Crystal	Symmetry	Case	Theory	Surface energy [J/m2]
(11-20) hexagonal GaAu2Sr surface	P6_3/mmc, No. 194	t_film = 11.3 Å	DFT (r2SCAN)	0.79